First-principles data

1. orthorhombic TaMo<sub>6</sub> [Fmmm, #69], +3% uniaxial deformation along [010]: DFT-PBE lattice parameter a 3.165 Å, lattice parameter b 4.648 Å, c 31.04 Å, theoretical density 11.01 g cm⁻³, mean nearest-neighbour distance 2.709 Å, shortest Mo–X distance (X in the first shell) 2.694 Å
2. cubic BaB<sub>6</sub> [Pm-3m, #221], (110)-plane biaxial strain: -1.2%: DFT-PBEsol strain energy per atom 3.767 meV/atom, avg. in-plane stress (+ = tension) -4.569 GPa